Calculated properties

gaseous Ta(NtBu)Br, name: bromo(tert-butylimido)tantalum
functional: r2SCAN-D4//ωB97X-D3(BJ)
remark: not checked against measurements; a ground state's spin is unsure
vertical ionization energy: 6.97 eV
IP_ad: 6.74 eV
vertical electron affinity EA_v: 1.34 eV
electron affinity (adiabatic): 1.62 eV

gaseous Co(acac)2, name: bis(acetylacetonato)cobalt
functional: B2GP-PLYP-D3(BJ)//ωB97X-D3(BJ)
remark: not checked against measurements
vertical ionization energy: 8.45 eV
IP_ad: 7.84 eV

gaseous Mo(CO)3(PH3), name: tricarbonyl(phosphine)molybdenum
functional: PBE0-D3(BJ)//ωB97X-D3(BJ)
remark: not checked against measurements
vertical ionization energy: 7.83 eV
IP_ad: 7.54 eV
vertical electron affinity EA_v: 1.07 eV
electron affinity (adiabatic): 1.23 eV
vertical electron detachment energy of the anion: 1.31 eV

gaseous Hf(OiPr)3, name: triisopropoxohafnium
functional: B2GP-PLYP-D3(BJ)//ωB97X-D3(BJ)
remark: not checked against measurements
vertical ionization energy: 5.95 eV
IP_ad: 5.62 eV
vertical electron affinity EA_v: 0.31 eV
electron affinity (adiabatic): 0.35 eV
vertical electron detachment energy of the anion: 0.42 eV

gaseous NFCl, name: chlorofluoronitrogen
functional: B2GP-PLYP-D3(BJ)//ωB97X-D3(BJ)
remark: not checked against measurements
vertical ionization energy: 10.96 eV
IP_ad: 10.72 eV
vertical electron affinity EA_v: 1.10 eV

gaseous In(NMe3), name: (trimethylamine)indium
functional: CCSD(T)//ωB97X-D3(BJ)
remark: not checked against measurements
vertical ionization energy: 4.75 eV
IP_ad: 4.71 eV

gaseous AlMe(NEtMe), name: (ethylmethylamido)(methyl)aluminium
functional: r2SCAN-D4//ωB97X-D3(BJ)
remark: not checked against measurements
vertical ionization energy: 7.17 eV
IP_ad: 5.96 eV
vertical electron affinity EA_v: 0.52 eV
electron affinity (adiabatic): 0.85 eV
vertical electron detachment energy of the anion: 1.09 eV

gaseous Ti(NH2)4, name: tetraamidotitanium
functional: r2SCAN-D4//ωB97X-D3(BJ)
remark: not checked against measurements
vertical ionization energy: 8.33 eV
IP_ad: 7.77 eV
electron affinity (adiabatic): -0.14 eV
vertical electron detachment energy of the anion: 0.36 eV